Calculated properties

amorphous SiO₂ surface with 4.1 F atoms per nm², reaction aniline → NHPh* + H* (by N-H scission, opening one of the surface's Si-O bonds), 1.45 nm² supercell, gas pressure 10 Pa | transition-state theory on rev-vdW-DF2//r²SCAN+rVV10 (remark: this method missed its lab check on sticking probabilities; one patch of a glass that a learned potential made; the product can fall back, so it assumes a further step that takes 1 s; the slab has a lower form; with estimated vibrations) | log10(net TOF / s⁻¹) at 150 °C, without competing reactions -11.7 | log10(net TOF / s⁻¹) at 250 °C, without competing reactions -12.2 | log10(net TOF / s⁻¹) at 350 °C, without competing reactions -12.5 | log10(net TOF / s⁻¹) at 450 °C, without competing reactions -12.7